DFT results

We ran r2SCAN on KAgZrF<sub>6</sub> (P312) (at 5 GPa) and found that its theoretical smallest direct gap is 3.758 eV.